compound; space group; method; electron effective mass at 17° from [111] [m_0]; electron effective mass at 14° from [1−1−1] [m_0]; electron effective mass at 8° from [01−1] [m_0]
Sr4Y3F17; P1; r2SCAN meta-GGA; 1.0; 1.1; 1.2